RPBE on rescaled rev-vdW-DF2 geometries gives inward diffusion of oxygen at the Si-terminated (021) surface of C49 TiSi2 (axes a < c < b, the most weakly bound atom of an adsorbed layer of 4.9 O atoms/nm² (4 per cell), with the others left on the surface, from its most stable site on the surface to that up to 2.37 Å deep) (remark: not checked against measurements; the real surface would probably be partly covered by its own adatoms) an overall barrier (without zero-point energy) of 2.15 eV. r2SCAN+rVV10 predicts that the reaction Ge-H* + Ti(OiPr)4 → Ge-OiPr* + TiH(OiPr)3 (ligand's swap with surface hydrogen) on Ge(100) (2×1) surface with two H per dimer, one on each dimer atom (lateral cell area of 1.28 nm²) (remark: not checked against measurements) has an overall barrier (largest rise from any state to a later one, desorption included) of 2.13 eV. RPBE on rescaled rev-vdW-DF2 geometries predicts that outward migration of C at the γ-TiAl(110) surface with Al termination (indices of the four-atom cell, 1.5 C atoms/nm², from its most stable site up to 2.15 Å deep to that on the surface) (remark: not checked against measurements) has an overall barrier (without zero-point energy) of 2.23 eV. ωB97M-V//r2SCAN+rVV10 predicts that the reaction Hf-N-H* + TaCl5 → Hf-N-TaCl4* + HCl (next cycle's ligand exchange; following N-H* + HfCl4 → N-HfCl3* + HCl and then N-HfCl3* + NH3 → N-HfCl2(NH2)* + HCl and then N-HfCl2(NH2)* + NH3 → N-HfCl(NH2)2* + HCl and then N-HfCl(NH2)2* + NH3 → N-Hf(NH2)3* + HCl; the grafted Hf is bonded to one N and two NH2 of the surface) on β-Si3N4(0001) bearing 6.0 NH2 groups and 6.0 NH groups per nm² (lateral cell area of 1.50 nm²) (remark: r2SCAN+rVV10 missed its lab check on barriers; a higher saddle may lie on the way; other bonds change too; the path ends above the lowest product, and the step's own rise may be far lower) has an overall barrier (largest rise from any state to a later one, desorption included) of 1.70 eV. rev-vdW-DF2 gives inward migration of O at the ScSi(010) surface with Sc termination (in the c < a < b setting, O at 1.7 atoms/nm², going from its most stable surface site to its most stable site up to 2.15 Å beneath the surface) (remark: not checked against measurements; run without spin, though it may be magnetic) an overall barrier (without zero-point energy) of 2.22 eV, a zero-point correction to the barrier of 0 eV and a rate prefactor (300 °C) of 3.7e+12 s⁻¹. BEEF-vdW on rescaled rev-vdW-DF2 geometries gives P diffusion into the Rh(111) surface (1.8 P/nm², surface → subsurface (2.15–4.3 Å), most stable sites) (remark: not checked against measurements; the saddle leads to a state with a displaced host atom) an overall barrier (without zero-point energy) of 3.27 eV. rev-vdW-DF2//r2SCAN+rVV10 gives the reaction O-SiH3* + OH → O-SiH2(OH)* + H (ligand's substitution by a radical; following O-H* + SiH3(NiPr2) → O-SiH3* + HNiPr2; the grafted Si is bonded to one O of the surface) on α-cristobalite SiO2(101) with a single-silanol density of 4.9 nm⁻² (lateral cell size 1.63 nm²) (remark: not checked against measurements; no saddle was found) an overall barrier (largest rise from any state to a later one, desorption included) of 0.09 eV. RPBE on rescaled rev-vdW-DF2 geometries predicts that inward diffusion of B at the Cu(110) surface (1.8 B atoms/nm², from its most stable site up to 2.15 Å deep to that 2.15 to 4.3 Å deep) (remark: not checked against measurements; a host atom moved far off its site) has an overall barrier (without zero-point energy) of 0.86 eV. BEEF-vdW on rescaled rev-vdW-DF2 geometries gives fluorine ingress at the Co/Si-terminated (110) face of CoSi2 (fluorine coverage 1.2 nm⁻², from the most favorable site on the surface to the most favorable one at most 2.15 Å beneath it) (remark: not checked against measurements) an overall barrier (without zero-point energy) of 4.34 eV. BEEF-vdW on rescaled rev-vdW-DF2 geometries gives S migration toward the Si-terminated (111) face of NiSi2 from below (S coverage 2.0 nm⁻², lowest-energy subsurface site (depth ≤ 2.58 Å) → lowest-energy adsorption site) (remark: not checked against measurements; a host atom moved far off its site; metastable, as a structure with a displaced host atom lies lower; the saddle leads to a state with a displaced host atom) an overall barrier (without zero-point energy) of 0.11 eV. RPBE//r2SCAN+rVV10 predicts that the etch step *Y + *OH + HF(g) + H2O(g) → *Y-F + H2O(g) + H2O(g) (HF turning OH into H2O, with H2O as the proton's relay) on hydroxylated bixbyite Y2O3(111), with 3.1 bridging OH per nm² (1.94 nm² cell) (remark: not checked against measurements; a higher saddle may lie on the way; a lower path may exist) has an overall barrier (largest rise from any state to a later one, desorption included) of 0.93 eV. HSE06-D3(BJ)//r2SCAN+rVV10 gives the reaction O-H* + O-AlEt2* → (O)2AlEt* + C2H6 (later ligand exchange; following O-H* + AlEt3 → O-AlEt2* + C2H6; the grafted Al is bonded to one O and one OH of the surface) on amorphous InGaZnO4 with a surface OH concentration of 6.9 per nm² (lateral cell area of 1.16 nm²) (remark: r2SCAN+rVV10 missed its lab check on barriers; one patch of a glass that a learned potential made; other bonds change too; the path ends above the lowest product, and the step's own rise may be far lower; the products lie above the transition state; the saddle covers only part of the step) an overall barrier (largest rise from any state to a later one, desorption included) of 1.23 eV.